DFT results

Ge1 O8 Si1 Ti2 in Imm2, -1% biaxial strain in the (001) plane by PET-OMat-S (machine-learned potential) => average volume per atom 9.7 Å³ per atom